DFT results

Sr2LaTaO6 (R-3)
functional: r²SCAN
remark: without LO-TO splitting
highest optical phonon frequency at Γ: 777 cm-1

NiSn (Cmcm, no. 63)
functional: HSE
lowest zone-centre optic mode frequency (negative when imaginary): 94.64 cm-1

TiAuCl$_6$ (P-1, no. 2)
functional: r²SCAN+D3(BJ)
cell volume per atom: 23.5 Å3/atom

Cu$_3$Ni (I4/mmm, no. 139)
functional: r²SCAN
bulk resistivity × MFP, basal plane: 8.665 10⁻¹⁶ Ω m²
ρ$_0$ × λ (∥ c): 7.473 10⁻¹⁶ Ω m²

CaIn$_2$O$_4$ (Cmcm, no. 63)
functional: SevenNet-l3i5+D3(BJ) (machine-learned potential)
Hill shear modulus: 61.21 GPa
VRH Young's modulus: 159.6 GPa
Poisson's ratio (Hill): 0.303
polycrystalline longitudinal sound velocity: 5.932 km/s
transverse elastic wave velocity in the polycrystal: 3.151 km/s
Debye temperature from elastic constants: 447.7 K

VMn3In2C2 (P3m1)
functional: r²SCAN
remark: without LO-TO splitting
highest optical phonon frequency at Γ: 632 cm-1

Ag2GaAlO4 (P-3m1)
functional: r²SCAN
enthalpy of formation: -1.83 eV/atom

Zn2GeSiSb4 (I-4)
functional: mBEEF
enthalpy of formation: -0.01 eV/atom

Mg$_6$Ti$_2$NbPb$_3$ (C2/m, no. 12)
functional: MS-B86bl
cell volume per atom: 20.8 Å3/atom

Cs2KAuF6 (Fm-3m)
functional: HSE
remark: doubtful: a missing or small moment may come from starting with too little spin, or none
DOS near E$_F$ (about ±0.2 eV): 1.041 states/eV per atom

Ca$_2$CuO$_2$Cl (R-3m, no. 166)
functional: GGA-PBEsol
Hill shear modulus: 25.20 GPa
VRH Young's modulus: 67.09 GPa
elastic stiffness constant C$_{11}$: 105.2 GPa
elastic stiffness constant C$_{12}$: 52.89 GPa
elastic stiffness constant C$_{13}$: 41.34 GPa

Cd$_3$ZnO$_4$ (P-43m, no. 215), +1% (110) biaxial strain
functional: WC
lowest zone-centre optic mode frequency (negative when imaginary): 77.95 cm-1

Ge$_4$SnSSe$_4$ (R3m, no. 160)
functional: PET-MAD-S 1.6 (machine-learned potential)
remark: doubtful: it relaxed to a cell whose proportions differ from the given one's by over 8%
elastic stiffness constant C$_{44}$: 31.49 GPa
Poisson's ratio (Hill): 0.227
polycrystalline longitudinal sound velocity: 3.243 km/s
transverse elastic wave velocity in the polycrystal: 1.927 km/s
Debye temperature from elastic constants: 219.6 K

CsClBr$_6$ (R-3m, no. 166)
functional: HSE
computed band gap E$_g$: 2.42 eV

Mg$_2$AlGa$_3$O$_8$ (R-3m, no. 166), shear strain of +4.5% between the [11-20] and [1-100] directions
functional: N12-SX
computed E$_g$ (direct): 5.655 eV
strain-induced change in total energy: 6.606 meV atom⁻¹
shear stress σ$_s$: 4.655 GPa

KRuO$_3$ (P4/mmm, no. 123)
functional: r²SCAN
enthalpy of formation: -1.31 eV/atom